Simulation summary

amorphous SiO2 with a methylated surface, used as a model of SiOCH, having 2.8 Si-CH3 and 1.4 OH per square nanometer, reaction O-[C3H9Si]* + Si2Cl6 → O-Si(SiCl3)Cl2* + [C3H9Si]Cl at a full inhibitor layer of (dimethylamino)trimethylsilane (bound by SiMe3(NMe2) + H* → SiC3H9* + C2H7N; 0.7 per nm²), 1.45 nm² supercell by r²SCAN+rVV10 (remark: not checked against measurements; one patch of a glass that a learned potential made; the slab may have a lower form) => ΔE_rxn (separated reactants → adsorbed products) -0.58 eV, reaction energy from the separated reactants to the separated products -0.34 eV
amorphous mixed oxide of indium, gallium and zinc in the atomic proportions 2:1:1, Zn atom (bonded to 4 O; 3.51 Å from the defect) at an O vacancy holding one H (charge -1; as H on metal; the missing O was bonded to 1 In, 1 Ga and 2 Zn; nearest metals In at 1.8 Å, Zn at 2.0 Å, Zn at 2.3 Å, Ga at 2.7 Å and Ga at 3.5 Å) by r2SCAN (remark: such values missed their lab check; a learned potential made the glass; it may ionize in a larger cell; metals trap two of the electrons, and in HSE06 such forms are almost never as stable as charge +1) => ⁶⁷Zn quadrupole coupling constant (C_Q) 22.7 MHz, quadrupole asymmetry parameter η 0.80
S in place of one Ni atom 4.0 Å below the ferromagnetic Ni(111) surface by RPBE on rescaled rev-vdW-DF2 geometries (remark: the same calculation in rev-vdW-DF2 missed its lab check on pure metals) => energy of substituting sulfur from gaseous H2S less H2 for nickel, with the removed atom going to ferromagnetic solid nickel 0.95 eV
hydroxylated wurtzite ZnO(0001) with 5.6 bridging OH per nm², plus 5.5 HCl per nm² adsorbed on it, removal of one surface atom as H2O(g), 1.08 nm² surface cell by HSE06//r²SCAN+rVV10 (remark: not checked against measurements; a rebuilt layer, which a real surface needn't reach; an upper bound; the polar slab has an unscreened field) => removal energy at the easiest site found, with any ligands taken from the surface 0.84 eV
uncovered (111) face of CoSi2 with a terminal silicon–cobalt–silicon trilayer, C atom (in C6H16NSi; bonded to 3 H and C; one of 4 alike) of reacted SiH3(NiPr2) (split into C6H16NSi (on Co and Si) and H (on Co and Si)), at a coverage of 0.91/nm² by RPBE ΔSCF on r²SCAN+rVV10 geometries (remark: not checked against measurements; other products may be lower) => work-function-corrected C 1s BE shift (adsorbate-free surface Φ added) relative to C bonded to 3 H and C in gas-phase SiH3(NiPr2) -0.83 eV
cuprite Cu2O, H in an interstitial position neighboring H in an interstitial position, charge 0, C1 symmetry, local vibrational mode: the highest of 6 found about its light atoms, mainly a stretch of O-H by r2SCAN (remark: the structure may be metastable in r2SCAN; the defect has a further local mode, which wasn't calculated; the neighbours' giving way would lower it by roughly 1%) => ν_anh(0→1) of the uncoupled mode 3095 1/cm, ν_anh(0→2) 5880 1/cm, anharmonic fundamental frequency with H replaced by D 2311 1/cm, hydrogen-to-deuterium ratio of anharmonic vibrational wavenumbers 1.339, relative anharmonic correction to the harmonic frequency -8.2 %
4H-SiC, substitutional Mg impurity at the Si site, 4H polytype, charge +1, spin 3/2, on the quasi-cubic site of Si, about C3v symmetry, nucleus: C with 4 Si at 1.90 to 1.92 Å, 3.15 Å from the atom with the most spin by PBEsol on HSE06 geometries => isotropic HFCC for ¹³C 2.19 MHz, b(¹³C) (where A∥ = a + 2b) -1.11 MHz, N↑ − N↓ in the atom's Voronoi cell 0.066 electrons
amorphous InGaZnO4 (cooled at 270 K/ps), O atom (bonded to 2 In and 1 Ga at 1.83 to 2.30 Å), defect-free, quenched sample 4 by r²SCAN with semicore states (remark: such values missed their lab check; a learned potential made the glass) => ¹⁷O quadrupolar coupling constant C_Q 5.39 MHz
Al(CH2CHCH2)(C2H5)2* dissociation into Al(C2H5)2* and CH2CHCH2* on the Al/Co-terminated CoAl(110) surface by rev-vdW-DF2 (remark: this method puts whole depositions too far uphill; a bond is so stretched that an adsorbate may be little more than its pieces) => ΔE_rxn (species adsorbed separately) -0.16 eV
polar orthorhombic ZrO2 (space group Pca2_1) with 3.12% of the cations replaced by Ga and 3.12% by Nb, zero pressure, single Zr30GaNbO64 SQS realization, uniform (no nucleation or domain walls) switching through the tetragonal phase by PBEsol (remark: the same calculation in r2SCAN+rVV10 missed its lab check; real films switch at far lower fields) => theoretical intrinsic coercivity from the steepest slope of the polarization-reversal path, forward 7.5 MV/cm, intrinsic E_c from the steepest slope of the path (backward) 8.0 MV/cm
amorphous In-Ga-Zn oxide (In:Ga:Zn = 3:1:2), Zn atom (bonded to 5 O at 1.90 to 2.35 Å), defect-free, quenched sample 3 by HSE06 on r²SCAN geometries (remark: such values missed their lab check; a learned potential made the glass) => ⁶⁷Zn quadrupole coupling constant (C_Q) -28.6 MHz
gaseous HfCl4(NHMe2), name: tetrachloro(dimethylamine)hafnium by ωB97X-D3(BJ) => shortest central atom–ligand distance d(Hf–Cl) 2.346 Å, maximum centre-to-ligand Hf–Cl distance 2.360 Å, interatomic distance d(Hf-N) 2.410 Å, smallest ∠(Cl–Hf–Cl) 97 °, maximum Cl-Hf-Cl angle 121 °, θ_min(Cl–Hf–N) 82 °
the transition state for diffusion of O into the stepped Ir(211) surface, the most weakly bound atom of an adsorbed layer of 9.6 O atoms/nm² (7 per cell), with the others left on the surface, between its most stable site on the surface and that up to 2.15 Å deep by rev-vdW-DF2 (remark: the saddle leads to a state with another adatom moved) => maximum displacement of a substrate atom due to all O atoms in the supercell 0.71 Å, total host strain energy E_strain from all O atoms in the cell 3.51 eV
SiO2/Si(110) structure after nitridation, N dangling bond (backed by two Si) (charge 0; spin moment 1 μB; 0.2 Å into the Si from the interface; nearest its centre are N at 0.0 Å, Si at 1.7 Å and Si at 1.7 Å) in a stack by PBEsol on HSE06 geometries (remark: atoms' shifts narrowly missed their lab check; one small model of the interface; the defect has rebonded away from its first site) => defect-induced N 1s core-level binding-energy shift without final-state effects, for an individual atom 0.0 Å from the defect centre 0.62 eV, initial-state Si 2p BE shift due to the defect for the atom with the lower of 2 distinct values 1.7 Å from its center 0.22 eV, defect-induced ΔE_B(Si 2p) (initial state, one atom 1.7 Å from the defect center, higher of 2 distinct values there) 0.34 eV, defect-induced Si 2p core-level binding-energy shift without final-state effects, for an individual atom 1.8 Å from the defect centre 0.52 eV, defect-induced N 1s core-level binding-energy shift without final-state effects, for an individual atom 2.7 Å from the defect centre -0.03 eV, initial-state contribution to the defect-induced O 1s binding-energy shift ΔE_B, averaged over 2 atoms 2.8 Å from the defect center (algebraically lower of 2 distinct shifts at that distance) 0.12 eV
exchange reaction SiBr4(g) + Zn(C2H5)2(g) → SiBr3CH2CH3(g) + Zn(C2H5)Br(g) by transition-state theory with Eckart tunneling on PW6B95-D3(BJ)//ωB97X-D3(BJ) (remark: not checked against measurements) => log₁₀[k_∞(100 °C)/(cm³ molec⁻¹ s⁻¹)] -25.8, log₁₀[k_∞(200 °C)/(cm³ molec⁻¹ s⁻¹)] -23.6, log₁₀[k_∞(300 °C)/(cm³ molec⁻¹ s⁻¹)] -22.2, log₁₀[k_∞(400 °C)/(cm³ molec⁻¹ s⁻¹)] -21.2
the gas-phase ion-pair formation e⁻ + InMe(SiMe3) → InMe⁻ + SiMe3⁺ + e⁻ by PBE0-D3(BJ)//ωB97X-D3(BJ) (remark: not checked against measurements) => minimum energy thermochemically required for the reaction at 0 K 7.13 eV